Relaxed structures from a DFT study of Ag on Zn's site next to Si on Zn's site in ZnO (P63mc)

They can include metastable forms and reference structures, such as a clean host or a free molecule. Learned potentials proposed many of the starting structures, and made any amorphous part.

A periodic cell (AgO150SiZn148, charge +2, net moment 1 μB), relaxed in DD-r2SCAN (23.1% exact exchange):
300
Lattice="16.1289 0 0 -8.0644 13.968 0 0 0 15.5288" pbc="T T T"
Zn -0.032 1.94 0.003
Zn 3.292 1.927 0.05
Zn 6.525 1.868 0.019
Zn 4.866 4.679 0.013
Zn 6.442 7.408 0.003
Zn 8.025 10.102 0.036
Zn -4.824 10.229 0.001
Zn -1.63 10.205 0.009
Zn 1.616 10.237 0.002
Si -3.184 13.022 0.003
Zn 6.354 13.017 0.005
Zn 0.038 13.079 0.025
O -3.22 13.035 1.66
O 3.254 1.847 1.983
O 6.453 1.842 1.961
O -0.003 1.876 1.963
O 9.679 1.861 1.959
O 12.908 1.861 1.956
O 1.623 4.648 1.956
O 4.847 4.644 1.977
O 8.065 4.646 1.956
O -1.615 4.667 1.961
O 11.293 4.657 1.957
O 3.225 7.445 1.962
O 6.451 7.436 1.971
O -3.23 7.465 1.96
O -0.005 7.458 1.954
O 9.682 7.453 1.957
O 1.601 10.249 1.968
O 4.834 10.239 1.963
O 8.062 10.223 1.989
O -4.839 10.266 1.952
O -1.63 10.262 1.955
O -0.017 13.045 1.971
O 3.208 13.037 1.962
O 6.433 13.035 1.965
O -6.49 13.064 1.964
Zn -4.897 12.101 2.546
Zn 8.091 0.943 2.614
Zn 11.299 0.933 2.585
Zn 14.515 0.932 2.589
Zn 1.596 0.973 2.603
Zn 4.857 0.966 2.612
Zn -0.005 3.745 2.59
Zn 3.227 3.743 2.607
Zn 6.463 3.73 2.598
Zn 9.687 3.728 2.584
Zn 12.906 3.725 2.578
Zn -1.617 6.526 2.585
Zn 1.608 6.518 2.576
Zn 4.834 6.517 2.594
Zn 8.071 6.512 2.583
Zn 11.293 6.514 2.583
Zn -3.235 9.307 2.6
Zn -0.001 9.306 2.589
Zn 3.219 9.307 2.583
Zn 6.432 9.294 2.6
Zn 9.678 9.299 2.6
Zn -1.572 12.083 2.602
Zn 1.616 12.101 2.601
Zn 4.817 12.098 2.591
Zn 8.016 12.081 2.593
O 4.841 0.904 4.541
O 12.904 3.725 4.547
O 1.607 6.518 4.544
O 11.291 6.524 4.55
O -4.831 12.133 4.488
O -1.642 12.121 4.532
O 1.618 0.932 4.556
O 8.061 0.929 4.566
O 11.288 0.93 4.552
O 14.523 0.928 4.556
O 0.002 3.725 4.555
O 3.229 3.713 4.565
O 6.451 3.711 4.558
O 9.677 3.722 4.551
O -1.618 6.528 4.551
O 4.836 6.512 4.558
O 8.068 6.515 4.55
O -3.233 9.329 4.556
O -0.014 9.323 4.551
O 3.217 9.313 4.55
O 6.449 9.311 4.564
O 9.684 9.323 4.561
O 1.596 12.108 4.562
O 4.833 12.106 4.556
O 8.069 12.106 4.552
Zn -0.003 1.867 5.186
Zn 3.226 1.858 5.193
Zn 6.453 1.86 5.194
Zn 9.684 1.865 5.183
Zn 12.905 1.864 5.168
Zn -1.616 4.662 5.168
Zn 1.612 4.66 5.176
Zn 4.842 4.655 5.183
Zn 8.067 4.655 5.175
Zn 11.293 4.658 5.167
Zn 3.221 7.449 5.17
Zn 6.452 7.443 5.172
Zn -3.23 7.456 5.177
Zn -0.001 7.453 5.172
Zn 9.678 7.45 5.173
Zn -1.618 10.246 5.187
Zn 1.609 10.241 5.179
Zn 4.831 10.241 5.174
Zn 8.06 10.241 5.183
Zn -4.842 10.264 5.176
Zn -6.457 13.04 5.182
Zn -3.241 13.03 5.221
Zn -0.008 13.038 5.191
Zn 3.22 13.038 5.177
Zn 6.447 13.035 5.18
O 12.905 1.862 7.137
O 4.841 4.649 7.149
O -1.613 4.66 7.137
O 1.615 4.656 7.143
O 8.064 4.653 7.143
O 11.291 4.658 7.136
O 3.223 7.449 7.138
O 6.453 7.446 7.14
O -3.229 7.463 7.146
O -0.002 7.456 7.14
O 9.678 7.454 7.141
O 1.605 10.245 7.147
O 4.833 10.243 7.14
O -4.839 10.264 7.143
O -1.619 10.252 7.15
O -6.449 13.038 7.148
O 3.22 13.036 7.145
O 6.455 13.033 7.15
O 0.009 1.859 7.155
O 3.226 1.852 7.159
O 6.448 1.856 7.156
O 9.674 1.86 7.15
O 8.066 10.25 7.153
O -3.237 13.033 7.175
O -0.013 13.036 7.154
Zn 6.446 9.309 7.749
Zn 1.611 0.927 7.789
Zn 4.84 0.936 7.784
Zn 8.067 0.932 7.776
Zn 11.294 0.932 7.758
Zn 14.513 0.932 7.757
Zn -0.002 3.73 7.756
Zn 3.224 3.727 7.761
Zn 6.455 3.726 7.768
Zn 9.681 3.728 7.758
Zn 12.904 3.726 7.752
Zn -1.615 6.522 7.753
Zn 1.61 6.521 7.757
Zn 4.836 6.519 7.753
Zn 8.066 6.518 7.756
Zn 11.29 6.518 7.755
Zn -3.233 9.319 7.77
Zn -0.004 9.312 7.766
Zn 3.222 9.31 7.756
Zn 9.68 9.312 7.757
Zn -4.857 12.107 7.804
Zn -1.612 12.103 7.786
Zn 1.61 12.105 7.764
Zn 4.835 12.103 7.756
Zn 8.064 12.108 7.78
O 11.295 0.93 9.729
O 14.517 0.93 9.729
O 0.002 3.729 9.729
O 3.226 3.724 9.735
O 6.456 3.72 9.742
O 9.68 3.726 9.729
O 12.905 3.724 9.723
O -1.614 6.524 9.725
O 1.61 6.52 9.729
O 4.836 6.517 9.723
O 8.067 6.517 9.728
O 11.291 6.519 9.726
O -3.232 9.326 9.749
O -0.009 9.316 9.741
O 3.221 9.311 9.727
O 6.446 9.307 9.72
O 9.685 9.311 9.732
O 1.606 12.107 9.738
O 4.835 12.102 9.728
O 1.618 0.921 9.775
O 4.846 0.935 9.759
O 8.064 0.93 9.753
O -4.86 12.114 9.783
O -1.613 12.104 9.761
O 8.072 12.109 9.762
Zn -0.013 1.873 10.338
Zn 3.231 1.876 10.347
Zn 9.69 1.868 10.339
Zn 12.905 1.866 10.343
Zn -1.616 4.661 10.335
Zn 1.612 4.662 10.343
Zn 4.842 4.662 10.338
Zn 8.071 4.66 10.344
Zn 11.296 4.656 10.338
Zn -3.228 7.447 10.335
Zn 0 7.447 10.342
Zn 3.226 7.449 10.339
Zn 6.45 7.445 10.335
Zn 9.677 7.444 10.342
Zn 1.615 10.24 10.341
Zn 4.836 10.237 10.338
Zn 8.057 10.225 10.325
Zn -3.228 13.037 10.329
Zn 3.226 13.037 10.339
Zn 6.437 13.039 10.338
Zn 6.463 1.871 10.362
Zn -4.848 10.238 10.368
Zn -1.613 10.236 10.362
Zn -6.47 13.04 10.413
Zn 0.008 13.038 10.357
O -0.006 1.875 12.316
O 3.265 1.866 12.341
O 9.689 1.864 12.315
O 12.911 1.862 12.318
O -1.616 4.665 12.308
O 1.621 4.653 12.32
O 4.849 4.655 12.312
O 8.069 4.65 12.321
O 11.298 4.655 12.311
O 3.225 7.447 12.312
O 6.453 7.434 12.306
O 9.682 7.447 12.318
O -3.228 7.457 12.31
O -0.001 7.455 12.318
O 1.61 10.243 12.317
O 4.836 10.237 12.312
O 8.058 10.207 12.299
O -3.223 13.04 12.322
O 3.213 13.038 12.314
O 6.436 13.035 12.316
O 6.451 1.854 12.36
O -4.846 10.265 12.359
O -1.619 10.263 12.36
O -6.465 13.039 12.449
O -0.014 13.034 12.353
Zn 4.852 0.921 12.884
Zn 8.094 0.942 12.923
Zn 11.302 0.931 12.926
Zn 14.517 0.928 12.93
Zn 1.616 0.999 12.907
Zn -0.007 3.745 12.925
Zn 3.238 3.748 12.932
Zn 6.457 3.74 12.928
Zn 9.689 3.729 12.925
Zn 12.909 3.725 12.928
Zn -1.616 6.522 12.924
Zn 1.613 6.52 12.927
Zn 4.837 6.521 12.923
Zn 8.065 6.516 12.926
Zn 11.294 6.512 12.924
Zn -3.233 9.298 12.927
Zn 0.009 9.307 12.928
Zn 3.225 9.306 12.927
Zn 6.436 9.289 12.928
Zn 9.665 9.298 12.931
Zn 8 12.045 12.905
Zn -4.82 12.113 12.926
Zn -1.617 12.115 12.887
Zn 1.62 12.096 12.927
Zn 4.82 12.095 12.923
O 8.078 0.931 14.901
O 11.299 0.923 14.901
O 14.545 0.91 14.91
O 1.686 1.187 14.88
O 3.279 3.732 14.908
O 6.443 3.684 14.91
O 9.681 3.724 14.898
O 12.912 3.72 14.902
O -0.005 3.775 14.896
O -1.616 6.543 14.897
O 1.611 6.524 14.901
O 4.83 6.508 14.896
O 8.07 6.51 14.903
O 11.295 6.518 14.898
O 6.41 9.249 14.897
O -3.224 9.323 14.902
O 3.207 9.307 14.9
O 9.704 9.332 14.911
O -0.025 9.35 14.906
O 7.847 11.898 14.88
O 1.559 12.101 14.904
O 4.772 12.084 14.895
O 4.868 0.625 15.009
O -4.447 12.177 14.959
O -1.801 12.272 15.021
Ag -6.762 13.186 15.377
Zn 9.71 1.875 15.521
Zn 12.916 1.859 15.515
Zn 8.073 4.65 15.517
Zn -1.623 4.685 15.52
Zn 1.631 4.661 15.512
Zn 11.298 4.654 15.516
Zn -3.23 7.444 15.521
Zn 3.226 7.448 15.52
Zn 9.686 7.438 15.517
Zn 0.002 7.458 15.513
Zn 4.828 10.223 15.519
Zn 3.19 13.033 15.523

A periodic cell (AgO150SiZn148, charge +1), relaxed in DD-r2SCAN (23.1% exact exchange):
300
Lattice="16.1289 0 0 -8.0644 13.968 0 0 0 15.5288" pbc="T T T"
Zn 3.179 1.868 0.022
Zn 6.495 1.861 0.016
Zn 4.846 4.661 0.01
Zn 6.44 7.421 0.001
Zn -4.823 10.228 0.007
Zn -1.623 10.201 0.01
Zn 1.626 10.237 0.003
Ag -6.556 12.957 0.029
Si -3.152 13.011 -0.001
Zn 0.054 13.085 0.03
O -3.191 13.023 1.656
O 6.448 1.84 1.962
O -0.002 1.874 1.961
O 3.246 1.85 1.965
O 9.673 1.867 1.965
O 12.9 1.866 1.96
O 1.621 4.648 1.953
O 4.846 4.647 1.975
O 8.06 4.648 1.96
O -1.618 4.666 1.962
O 11.286 4.662 1.962
O 3.226 7.445 1.963
O 6.451 7.439 1.971
O -3.225 7.454 1.963
O -0.001 7.456 1.958
O 9.679 7.459 1.958
O -4.816 10.25 1.96
O 1.606 10.248 1.97
O 4.835 10.242 1.957
O 8.063 10.239 1.969
O -1.618 10.256 1.958
O -0.004 13.047 1.976
O 3.21 13.042 1.965
O 6.441 13.038 1.961
O -6.43 13.048 2.285
Zn 8.084 0.945 2.614
Zn 11.295 0.937 2.584
Zn 14.518 0.932 2.576
Zn 1.595 0.967 2.624
Zn 4.838 0.959 2.592
Zn -0.006 3.734 2.576
Zn 3.226 3.733 2.59
Zn 6.457 3.727 2.595
Zn 9.681 3.732 2.588
Zn 12.902 3.728 2.577
Zn -1.612 6.52 2.586
Zn 1.612 6.513 2.575
Zn 4.836 6.517 2.59
Zn 8.069 6.518 2.58
Zn 11.288 6.522 2.583
Zn -3.221 9.295 2.604
Zn 0.008 9.303 2.593
Zn 3.229 9.308 2.579
Zn 6.445 9.307 2.58
Zn 9.672 9.317 2.585
Zn -4.852 12.067 2.619
Zn -1.56 12.08 2.601
Zn 1.625 12.1 2.603
Zn 4.832 12.105 2.575
Zn 8.04 12.101 2.608
O 4.847 0.902 4.528
O 14.514 0.935 4.549
O -0.002 3.734 4.547
O 12.9 3.73 4.547
O 1.61 6.518 4.545
O 8.068 6.513 4.55
O 3.219 9.31 4.549
O -1.622 12.116 4.533
O 4.826 12.106 4.546
O 8.062 0.929 4.569
O 11.282 0.933 4.552
O 1.62 0.966 4.6
O 3.235 3.719 4.554
O 6.451 3.712 4.558
O 9.674 3.724 4.556
O -1.613 6.527 4.553
O 4.836 6.513 4.557
O 11.292 6.524 4.552
O -3.218 9.313 4.561
O -0.007 9.32 4.556
O 6.449 9.305 4.55
O 9.688 9.317 4.553
O -4.78 12.097 4.569
O 1.601 12.105 4.564
O 8.045 12.091 4.591
Zn -6.447 13.038 5.113
Zn -0.011 1.874 5.18
Zn 3.239 1.866 5.192
Zn 6.451 1.859 5.189
Zn 9.681 1.868 5.186
Zn 12.9 1.867 5.161
Zn -1.615 4.66 5.166
Zn 1.614 4.654 5.167
Zn 4.842 4.657 5.18
Zn 8.064 4.656 5.178
Zn 11.29 4.66 5.17
Zn -3.225 7.446 5.183
Zn 0.003 7.449 5.174
Zn 3.223 7.448 5.169
Zn 6.452 7.445 5.167
Zn 9.677 7.45 5.17
Zn -4.833 10.234 5.194
Zn -1.613 10.244 5.19
Zn 1.615 10.239 5.181
Zn 4.837 10.242 5.16
Zn 8.06 10.232 5.179
Zn -3.212 13.037 5.236
Zn 0.002 13.038 5.193
Zn 3.223 13.039 5.173
Zn 6.439 13.04 5.171
O -0.001 1.868 7.149
O 12.895 1.868 7.13
O -1.615 4.661 7.136
O 1.617 4.657 7.137
O 4.841 4.651 7.148
O 8.061 4.653 7.147
O 11.288 4.659 7.14
O 3.224 7.448 7.139
O 6.451 7.443 7.136
O 9.677 7.448 7.139
O 0.001 7.453 7.144
O 4.833 10.24 7.129
O 8.067 10.234 7.149
O -6.442 13.034 7.11
O 3.217 13.038 7.141
O 6.444 13.038 7.141
O 3.241 1.86 7.157
O 6.451 1.858 7.153
O 9.671 1.862 7.154
O -3.225 7.457 7.152
O -4.832 10.242 7.158
O -1.613 10.249 7.154
O 1.608 10.244 7.15
O -3.215 13.038 7.187
O -0.006 13.036 7.157
Zn 1.612 0.923 7.741
Zn 14.508 0.936 7.742
Zn 6.444 9.308 7.746
Zn 4.833 12.1 7.747
Zn 8.069 12.11 7.729
Zn 4.843 0.939 7.791
Zn 8.065 0.932 7.779
Zn 11.293 0.932 7.758
Zn -0.001 3.732 7.753
Zn 3.223 3.728 7.764
Zn 6.452 3.726 7.771
Zn 9.679 3.729 7.762
Zn 12.903 3.727 7.754
Zn -1.612 6.518 7.76
Zn 1.614 6.517 7.76
Zn 4.838 6.518 7.757
Zn 8.064 6.52 7.759
Zn 11.289 6.519 7.761
Zn -3.223 9.312 7.782
Zn 0.001 9.309 7.772
Zn 3.227 9.309 7.757
Zn 9.679 9.307 7.762
Zn -4.853 12.105 7.763
Zn -1.602 12.098 7.796
Zn 1.616 12.104 7.768
O 1.615 0.927 9.723
O 11.29 0.931 9.729
O 14.506 0.938 9.708
O 0.001 3.734 9.722
O 3.224 3.724 9.736
O 6.452 3.719 9.745
O 9.676 3.729 9.734
O 12.902 3.728 9.724
O -1.613 6.521 9.732
O 1.613 6.516 9.732
O 4.837 6.514 9.727
O 8.065 6.519 9.731
O 11.289 6.522 9.732
O -0.003 9.312 9.746
O 3.224 9.309 9.728
O 6.441 9.305 9.714
O 9.687 9.309 9.732
O -4.844 12.104 9.741
O 1.609 12.106 9.742
O 4.827 12.098 9.715
O 8.065 12.108 9.709
O 4.846 0.934 9.761
O 8.061 0.931 9.756
O -3.223 9.32 9.758
O -1.604 12.1 9.768
Zn -0.01 1.865 10.315
Zn 3.216 1.866 10.342
Zn 9.687 1.869 10.344
Zn 12.904 1.866 10.343
Zn -1.614 4.655 10.343
Zn 4.835 4.658 10.348
Zn 8.066 4.662 10.349
Zn 11.293 4.658 10.344
Zn -3.227 7.444 10.346
Zn 0.002 7.443 10.349
Zn 3.227 7.448 10.345
Zn 6.448 7.451 10.343
Zn 1.62 10.239 10.347
Zn 4.839 10.242 10.344
Zn 8.056 10.238 10.308
Zn -6.465 13.036 10.344
Zn -3.231 13.032 10.322
Zn 3.232 13.038 10.344
Zn 6.441 13.041 10.305
Zn 6.457 1.869 10.37
Zn 1.61 4.655 10.351
Zn 9.675 7.449 10.35
Zn -4.846 10.243 10.361
Zn -1.608 10.233 10.373
Zn 0.012 13.039 10.365
O -0.019 1.868 12.279
O 3.251 1.85 12.325
O 9.68 1.868 12.318
O 12.897 1.871 12.313
O 1.616 4.646 12.324
O -1.615 4.66 12.313
O 4.837 4.65 12.32
O 8.06 4.654 12.324
O 11.291 4.662 12.316
O 3.223 7.446 12.317
O 6.448 7.442 12.312
O -3.226 7.454 12.319
O 0.002 7.451 12.324
O 9.678 7.454 12.325
O 1.615 10.241 12.321
O 4.839 10.244 12.314
O 8.06 10.216 12.27
O -6.448 13.025 12.331
O -3.217 13.033 12.312
O 3.218 13.04 12.316
O 6.425 13.053 12.266
O 6.442 1.851 12.366
O -4.84 10.265 12.351
O -1.612 10.259 12.368
O -0.007 13.035 12.357
Zn 1.587 0.942 12.907
Zn 4.833 0.913 12.882
Zn 8.086 0.942 12.931
Zn 11.298 0.933 12.93
Zn 14.512 0.929 12.921
Zn -0.007 3.715 12.934
Zn 3.225 3.719 12.938
Zn 6.448 3.737 12.934
Zn 9.683 3.733 12.929
Zn 12.904 3.728 12.932
Zn -1.613 6.514 12.931
Zn 1.616 6.51 12.933
Zn 4.837 6.518 12.93
Zn 8.06 6.524 12.931
Zn 11.289 6.52 12.932
Zn -3.235 9.302 12.933
Zn 0.016 9.303 12.935
Zn 3.236 9.308 12.932
Zn 6.452 9.311 12.932
Zn 9.659 9.319 12.926
Zn -4.839 12.124 12.915
Zn -1.616 12.115 12.889
Zn 1.629 12.097 12.932
Zn 4.844 12.109 12.931
Zn 8.022 12.088 12.876
O 1.615 1.134 14.815
O 7.784 11.942 14.773
O 8.068 0.937 14.907
O 11.278 0.934 14.904
O 14.5 0.934 14.894
O 3.268 3.704 14.912
O 6.437 3.681 14.913
O 9.671 3.733 14.901
O 12.893 3.735 14.905
O -0.016 3.755 14.901
O -1.613 6.535 14.902
O 1.614 6.513 14.906
O 4.832 6.499 14.902
O 8.067 6.512 14.906
O 11.284 6.531 14.904
O -3.216 9.314 14.908
O -0.015 9.343 14.912
O 3.215 9.304 14.904
O 6.419 9.255 14.899
O 9.699 9.349 14.907
O -4.369 12.131 14.925
O 1.567 12.1 14.908
O 4.766 12.099 14.897
O 4.874 0.61 15.004
O -1.76 12.269 15.022
Zn -0.019 1.874 15.513
Zn 9.695 1.885 15.526
Zn 12.899 1.87 15.516
Zn 1.619 4.638 15.506
Zn -1.622 4.669 15.519
Zn 8.06 4.654 15.52
Zn 11.285 4.667 15.52
Zn -3.228 7.438 15.523
Zn 0.006 7.449 15.516
Zn 3.229 7.444 15.52
Zn 9.672 7.464 15.516
Zn 4.842 10.241 15.509
Zn 8.024 10.206 15.527
Zn 3.198 13.043 15.524
Zn 6.398 13.036 15.513

A periodic cell (AgO150SiZn148, charge +2, net moment 1 μB), relaxed in r2SCAN:
300
Lattice="16.1778 0 0 -8.0889 14.0103 0 0 0 15.6339" pbc="T T T"
Zn -0.03 1.935 0.006
Zn 6.54 1.875 0.022
Zn 4.88 4.692 0.018
Zn 6.46 7.427 0.008
Zn 8.042 10.137 0.033
Zn -1.635 10.235 0.012
Zn -4.843 10.266 0.006
Zn 1.621 10.268 0.006
Si -3.195 13.061 0.003
Zn 0.04 13.119 0.03
Zn 3.198 13.075 -0.001
Zn 6.379 13.058 0.006
Zn 3.294 1.931 0.052
O -3.227 13.073 1.671
O 6.473 1.848 1.973
O 0 1.881 1.975
O 3.261 1.854 1.993
O 9.709 1.868 1.97
O 12.947 1.867 1.968
O -1.62 4.681 1.972
O 1.627 4.662 1.966
O 4.862 4.66 1.988
O 8.089 4.661 1.967
O 11.327 4.673 1.967
O -3.239 7.486 1.97
O -0.004 7.481 1.965
O 3.235 7.468 1.972
O 6.472 7.46 1.982
O 9.71 7.478 1.967
O -4.85 10.295 1.965
O -1.633 10.292 1.967
O 1.607 10.28 1.978
O 4.849 10.271 1.971
O 8.087 10.263 1.993
O -6.494 13.103 2.033
O -0.014 13.086 1.983
O 3.219 13.078 1.974
O 6.458 13.074 1.975
Zn 8.115 0.947 2.635
Zn 11.333 0.937 2.606
Zn 14.56 0.935 2.608
Zn 1.603 0.973 2.634
Zn 4.87 0.967 2.63
Zn 6.482 3.741 2.619
Zn 9.716 3.74 2.606
Zn 12.944 3.737 2.6
Zn -0.005 3.756 2.609
Zn 3.237 3.754 2.626
Zn -1.621 6.545 2.605
Zn 1.613 6.538 2.596
Zn 4.849 6.538 2.614
Zn 8.095 6.533 2.603
Zn 11.326 6.536 2.603
Zn -3.243 9.333 2.621
Zn 0 9.335 2.611
Zn 3.231 9.336 2.603
Zn 6.454 9.327 2.616
Zn 9.706 9.331 2.617
Zn -4.904 12.133 2.58
Zn -1.575 12.119 2.622
Zn 1.622 12.138 2.623
Zn 4.835 12.136 2.609
Zn 8.052 12.126 2.621
O -4.84 12.164 4.529
O 1.623 0.94 4.594
O 4.856 0.907 4.568
O 8.085 0.932 4.595
O 11.322 0.934 4.58
O 14.566 0.932 4.582
O 0.001 3.738 4.582
O 3.239 3.726 4.592
O 6.47 3.723 4.587
O 9.706 3.734 4.579
O 12.943 3.737 4.575
O -1.622 6.548 4.579
O 1.612 6.538 4.572
O 4.85 6.533 4.586
O 8.093 6.535 4.578
O 11.326 6.544 4.577
O 3.227 9.341 4.578
O 6.469 9.34 4.588
O -3.241 9.355 4.585
O -0.013 9.351 4.58
O 9.713 9.351 4.586
O 1.602 12.145 4.59
O 4.848 12.144 4.582
O 8.091 12.142 4.587
O -1.644 12.157 4.56
Zn -0.005 1.876 5.225
Zn 3.24 1.867 5.233
Zn 6.473 1.866 5.231
Zn 9.713 1.872 5.221
Zn 12.943 1.87 5.206
Zn -1.62 4.676 5.206
Zn 1.617 4.674 5.214
Zn 4.857 4.67 5.221
Zn 8.092 4.669 5.214
Zn 11.326 4.673 5.205
Zn -3.239 7.478 5.216
Zn -0.001 7.475 5.21
Zn 3.231 7.472 5.207
Zn 6.472 7.467 5.209
Zn 9.707 7.473 5.21
Zn -4.856 10.29 5.216
Zn -1.622 10.277 5.225
Zn 1.615 10.272 5.218
Zn 4.846 10.273 5.209
Zn 8.084 10.27 5.222
Zn -6.474 13.079 5.22
Zn -0.007 13.077 5.229
Zn 3.231 13.078 5.215
Zn 6.464 13.077 5.218
Zn -3.246 13.071 5.26
O 0.007 1.866 7.2
O 3.238 1.86 7.204
O 6.468 1.862 7.2
O 9.703 1.866 7.196
O 12.944 1.868 7.182
O -1.617 4.674 7.183
O 1.62 4.67 7.188
O 4.855 4.664 7.194
O 8.088 4.668 7.189
O 11.325 4.672 7.182
O -3.238 7.485 7.191
O -0.001 7.478 7.186
O 3.232 7.471 7.183
O 6.472 7.469 7.183
O 9.707 7.476 7.185
O -4.853 10.291 7.189
O -1.623 10.283 7.195
O 1.61 10.276 7.192
O 4.848 10.274 7.184
O 8.091 10.279 7.197
O -6.468 13.077 7.192
O -3.243 13.073 7.22
O -0.012 13.076 7.199
O 3.23 13.076 7.19
O 6.473 13.074 7.194
Zn 1.616 0.931 7.839
Zn 4.856 0.939 7.841
Zn 8.092 0.935 7.832
Zn 11.328 0.935 7.813
Zn 14.557 0.935 7.812
Zn -0.002 3.742 7.813
Zn 3.234 3.739 7.819
Zn 6.475 3.737 7.824
Zn 9.71 3.74 7.813
Zn 12.943 3.737 7.808
Zn -1.619 6.541 7.809
Zn 1.616 6.54 7.813
Zn 4.851 6.539 7.808
Zn 8.09 6.538 7.811
Zn 11.324 6.538 7.811
Zn -3.241 9.346 7.828
Zn -0.004 9.34 7.822
Zn 3.232 9.338 7.811
Zn 6.465 9.337 7.804
Zn 9.71 9.339 7.814
Zn -1.615 12.139 7.843
Zn 1.616 12.142 7.82
Zn 4.849 12.139 7.811
Zn 8.088 12.144 7.829
Zn -4.868 12.143 7.853
O 1.622 0.926 9.829
O 4.86 0.938 9.822
O 8.088 0.932 9.816
O 11.329 0.933 9.792
O 14.56 0.933 9.791
O 0.001 3.74 9.792
O 3.235 3.735 9.799
O 6.475 3.731 9.805
O 9.709 3.738 9.792
O 12.944 3.735 9.786
O -1.619 6.543 9.788
O 1.615 6.538 9.792
O 4.85 6.537 9.786
O 8.091 6.538 9.79
O 11.324 6.539 9.789
O -0.008 9.344 9.804
O 3.231 9.339 9.789
O 6.464 9.335 9.781
O 9.715 9.339 9.794
O -3.24 9.353 9.813
O -4.869 12.147 9.836
O -1.616 12.14 9.824
O 1.611 12.144 9.801
O 4.849 12.138 9.79
O 8.094 12.145 9.816
Zn -0.011 1.877 10.411
Zn 3.239 1.88 10.422
Zn 6.481 1.876 10.437
Zn 9.719 1.874 10.411
Zn 12.944 1.872 10.416
Zn -1.621 4.674 10.409
Zn 1.616 4.675 10.418
Zn 4.856 4.676 10.412
Zn 8.095 4.674 10.417
Zn 11.33 4.671 10.411
Zn -3.237 7.469 10.409
Zn 0 7.469 10.416
Zn 3.235 7.472 10.412
Zn 6.469 7.468 10.408
Zn 9.707 7.467 10.416
Zn -4.862 10.269 10.441
Zn -1.617 10.267 10.438
Zn 1.62 10.271 10.414
Zn 4.851 10.269 10.412
Zn 8.082 10.257 10.395
Zn -3.237 13.076 10.404
Zn 0.008 13.077 10.432
Zn 3.236 13.077 10.412
Zn 6.458 13.078 10.408
Zn -6.487 13.078 10.467
O -0.006 1.876 12.395
O 3.27 1.868 12.421
O 6.47 1.86 12.441
O 9.718 1.871 12.394
O 12.95 1.868 12.398
O -1.62 4.677 12.389
O 1.625 4.665 12.401
O 4.861 4.668 12.393
O 8.093 4.665 12.4
O 11.332 4.67 12.391
O -3.237 7.478 12.391
O -0.001 7.476 12.399
O 3.234 7.469 12.392
O 6.472 7.457 12.386
O 9.71 7.471 12.399
O 8.082 10.238 12.374
O -4.861 10.296 12.439
O -1.623 10.292 12.441
O 1.616 10.273 12.397
O 4.851 10.27 12.392
O -3.233 13.078 12.404
O -0.012 13.074 12.434
O 3.225 13.078 12.394
O 6.456 13.077 12.392
O -6.48 13.074 12.494
Zn 4.865 0.924 12.977
Zn 8.118 0.945 13.014
Zn 11.336 0.934 13.018
Zn 14.559 0.931 13.023
Zn 1.617 0.983 12.999
Zn 9.718 3.741 13.015
Zn 12.947 3.737 13.019
Zn -0.007 3.751 13.018
Zn 3.245 3.756 13.023
Zn 6.475 3.752 13.019
Zn -1.62 6.54 13.016
Zn 1.618 6.539 13.018
Zn 4.851 6.54 13.014
Zn 8.089 6.537 13.017
Zn 11.327 6.532 13.015
Zn -3.244 9.326 13.018
Zn 0.011 9.334 13.019
Zn 3.236 9.334 13.018
Zn 6.457 9.319 13.019
Zn 9.693 9.329 13.021
Zn 1.627 12.133 13.017
Zn 4.837 12.134 13.016
Zn 8.033 12.089 12.987
Zn -4.84 12.151 13.019
Zn -1.621 12.15 12.981
O 7.838 11.923 14.947
O 8.1 0.935 14.999
O 11.33 0.928 14.999
O 14.582 0.917 15.007
O 1.686 1.198 14.964
O 3.288 3.743 15.006
O 6.462 3.696 15.008
O 9.709 3.736 14.996
O 12.948 3.734 15
O -0.006 3.781 14.996
O 1.614 6.542 14.999
O 4.843 6.526 14.993
O 8.095 6.53 15.001
O 11.328 6.541 14.996
O -1.621 6.561 14.995
O 3.216 9.334 14.997
O 6.424 9.271 14.994
O -3.237 9.352 15
O -0.024 9.378 15.004
O 9.731 9.364 15.009
O 1.564 12.137 15.002
O 4.784 12.124 14.994
O 4.88 0.63 15.108
O -4.464 12.212 15.056
O -1.803 12.308 15.119
Ag -6.788 13.211 15.504
Zn 9.736 1.882 15.63
Zn 12.951 1.866 15.625
Zn -1.629 4.697 15.629
Zn 1.634 4.673 15.62
Zn 8.096 4.664 15.626
Zn 11.331 4.67 15.625
Zn -3.24 7.468 15.629
Zn 0.002 7.48 15.621
Zn 3.235 7.47 15.629
Zn 9.714 7.465 15.625
Zn 4.843 10.256 15.625
